DFT results

- SrCa2F6 in I4/mmm, No. 139, neutral strontium vacancy (V(Sr)), 36-atom cell, from the pure elements: DFT-LDA (remark: doubtful: it includes the strain energy of another functional's geometry) formation enthalpy 15.14 eV
- Cs4Sb3As2P in Cm, No. 8: DFT (PBE) conduction-band effective mass 0.69 m_0
- TiAl in P-3m1, No. 164, (10-10) facet, 7.7 Å film: DFT (PBE) E_vac − EF 3.96 eV
- TaTi2Se6, phosphorus at the selenium position (P(Se)) (next to 3 Ti) in a sheet, 5.56% P: r2SCAN+SOC density of electronic states g(E) within roughly 0.4 eV on either side of the Fermi level 0.382 states/eV per atom
- Zn2STe in P3m1, No. 156, (11-20) facet, 8.1 Å film: DFT (PBE) (remark: doubtful: it includes the strain energy of another functional's geometry) surface energy per unit area 0.11 J/m²
- wurtzite MgO in P63mc, No. 186, neutral magnesium vacancy (V(Mg)), 36-atom cell: r2SCAN meta-GGA net spin magnetization integrated over the cell 2 μB, max. atomic spin moment ms 0.356 μB
- AlGaMgS4 in R3m, No. 160: SevenNet-l3i5+D3(BJ) (machine-learned potential) ΔHf -1.02 eV atom⁻¹
- Cd2PCl in P3m1, No. 156, two-dimensional (2D) nanosheet, 2 layers: PBE+D3(BJ) average distance from each atom to its closest neighbor 2.547 Å, vertical height h between the lowest and highest atoms 10.67 Å, average spacing between adjacent layers 6.879 Å
- TiSeTe in P3m1, No. 156, two-dimensional (2D) nanosheet, 2 layers: DFT-LDA density of electronic states g(E) within roughly 0.2 eV on either side of the Fermi level 0.438 states/eV per atom
- BiSb3Se3Te3 in Pm, No. 6: LAK (remark: doubtful: it includes the strain energy of another functional's geometry) ΔHf -0.11 eV atom⁻¹
- ZrTiSi2O8 in P1: HSEsol calculated electronic band gap 5.74 eV
- Sn2GeSi2 in Imm2, No. 44: r2SCAN meta-GGA ΔHf 0.14 eV atom⁻¹
- NiTeSe in P3m1, No. 156: r2SCAN meta-GGA volume 20.6 A^3/atom
- ZrMo2O8 in P-3m1, No. 164: PBE+D3(BJ) ΔHf -2.40 eV atom⁻¹
- SnGe2SeTe2 in P3m1, No. 156, arsenic at the selenium position (As(Se)), 1 in 4: DFT-LDA calculated maximum bandgap in the neighbourhood of the Fermi energy 0.259 eV, calculated gap between the highest occupied and lowest unoccupied levels 0.000 eV
- PtPdSe2S2 in P21/c, No. 14: HSE06@PBE calculated electronic band gap 1.12 eV